Simulation summary

r²SCAN run on B2 CoSi, neutral Si vacancy, under silicon-rich conditions finished: formation energy = -1.12 eV
HSE06 run on monoclinic Ga2Se3, Fe replacing Ga, 4a site at (0.03, 0.25, 0.5) finished: (0/−1) acceptor level above the valence band = 0.75 eV, (0/−1) acceptor level below the conduction band = 1.36 eV
r²SCAN run on SrCaCuO3 [No. 71], randomly substituted solid solution finished: mixing energy = 14.2 meV atom⁻¹, interaction parameter Ω = 0.170 eV per shared site, total spin moment per atom = 0.00 Bohr magnetons per atom, crystal density = 4.92 g/cm^3, relative volume deviation from Vegard's law = 0.2 %
r²SCAN with HSE06 band edges run on Ca3Al2As4 [C2/c], Ca vacancy, site 8f at 0.12 0.37 0.98, in the growth that favours it most finished: formation energy in the 0 charge state with the Fermi level at the valence band maximum = 1.91 eV, formation energy in the -1 charge state with the Fermi level at the valence band maximum = 1.92 eV, formation energy in the -2 charge state with the Fermi level at the valence band maximum = 1.98 eV
r²SCAN run on chalcopyrite TlCuS2 [I-42d], (101) surface, ending in half a plane of S over Tl finished: outward relaxation of surface S atoms relative to the slab center = -0.15 Å
r²SCAN run on (010)-oriented monoclinic BaO6PV surface [No. 14], O-terminated, with Ba beneath finished: surface energy σ = 0.57 J/m²
r²SCAN run on (0001)-oriented trigonal Ir3Si2 surface [No. 164], terminated by a half-occupied layer of Ir, with Si beneath finished: isotropic surface stress f (tensile positive) = 3.1 N/m
r²SCAN run on β-Ga2O3, diffusion of interstitial Mg, doubly positive (remark: this method missed its lab check) finished: [0 1 0] migration barrier = 0.62 eV
r²SCAN run on (001)-oriented tetragonal Fe2GaRh4Zn surface [No. 123], terminated by a half-occupied layer of FeZn, with 2 Rh beneath finished: WF = 4.24 eV
r²SCAN run on (010)-oriented monoclinic BaN10Si7 surface [No. 7], N-terminated, with Ba, 2 Si and 2 N beneath finished: surface energy σ = 2.19 J/m²
r²SCAN run on (010)-oriented orthorhombic Ba2O7Ta2 surface [No. 63], terminated by 2 O, with Ba beneath finished: outward relaxation of surface O atoms relative to the slab center = -0.03 Å
r²SCAN with HSE06 band edges run on trigonal B2BiFO4 [No. 145], B vacancy, 3a site at (0.02, 0.4, 0.45) (remark: further charges may be stable) finished: (+3/+2) triple donor level above the valence band = 0.03 eV, (+3/+2) triple donor level below the conduction band = 5.92 eV, (+2/+1) double donor level above the valence band = 1.25 eV, (+2/+1) double donor level below the conduction band = 4.71 eV, (+1/−1) transition level above the valence band = 1.96 eV, (+1/−1) transition level below the conduction band = 3.99 eV
r²SCAN with HSE06 band edges run on Ca2Al2Sn2O9 [Pbcn], Al vacancy (remark: further charges may be stable) finished: (+3/+2) triple donor level above the valence band = 0.82 eV, (+3/+2) triple donor level below the conduction band = 4.02 eV, (+2/+1) double donor level above the valence band = 1.41 eV, (+2/+1) double donor level below the conduction band = 3.43 eV, (+1/0) donor level above the valence band = 1.78 eV, (+1/0) donor level below the conduction band = 3.05 eV
r²SCAN run on (210)-oriented orthorhombic FeNbP surface [No. 62], P-terminated, with Nb beneath finished: surface energy σ = 2.38 J/m²
PBE0 run on beta-N4Si3 [No. 176], O replacing N adjacent to a N vacancy (remark: the host may rearrange around O_N–v_N(-4); O_N–v_N(-4) may not be converged; the host may rearrange around O_N(-3); some electrons of O_N(-3) may be the host's own) finished: E_bind (positive means attraction) for (O_N–V_N)′′′′ formed from O_N′′′ + V_N′ = 1.00 eV
r²SCAN+rVV10 run on monoclinic F7GeTa [No. 11] finished: ionization potential (IP) of the isolated layer = 8.19 eV, 1L electron affinity = 3.13 eV, layer thickness between outermost atomic planes = 3.56 Å, interlayer distance in the bulk crystal = 4.96 Å, minimum interlayer atom–atom distance = 2.76 Å
r²SCAN run on 4H-CSi, P replacing Si adjacent to O in an interstitial position finished: (+1/−1) transition level above the valence band = 1.81 eV
r²SCAN run on (110)-oriented CrB-type BNb surface, Nb-terminated, with B beneath finished: isotropic surface stress f (tensile positive) = 4.1 N/m
r²SCAN+rVV10 run on (001)-oriented orthorhombic CsCuLa2Se4 surface [No. 63], Se-terminated, with La beneath, from the bulk band edges finished: ionization potential = 5.04 eV
r²SCAN run on (100)-oriented tetragonal CuP2Y surface [No. 129], CuP2Y-terminated, with CuP2Y beneath finished: WF = 3.99 eV
HSE06 run on monoclinic ZrO2 [P21/c], Ta on Zr's site next to a vacancy of O (remark: shallow levels aren't counted) finished: most positive stable charge state = 3 e, most negative thermodynamically stable charge state = -3 e
HSE06 run on GdSbBr6 [C2] finished: calculated Eg (1L) = 4.10 eV
r²SCAN run on (210)-oriented orthorhombic H2LiO3P surface [No. 33], LiH3O2-terminated, with O beneath, from the bulk band edges finished: conduction band minimum below the vacuum level = 0.01 eV
HSE06 run on orthorhombic BiBrO2Sr [No. 63], Bi-on-Sr antisite defect (remark: further charges may be stable) finished: (+1/0) donor level above the valence band = 3.54 eV, (+1/0) donor level below the conduction band = 0.72 eV, (0/−3) transition level above the valence band = 3.81 eV, (0/−3) transition level below the conduction band = 0.44 eV